Compound & Space group & System & Functional & net Bader charge on P in the ground state [e] & Change in P Bader charge relative to the perfect crystal [e] \\
\hline
cubic InP & F-43m & Cu incorporated on the In sublattice, charge -2, atom: P with 1 Cu at 2.30 Å and 3 In at 2.53 to 2.54 Å, 2.3 Å from the defect & r2SCAN meta-GGA & -0.74 & 0.10 \\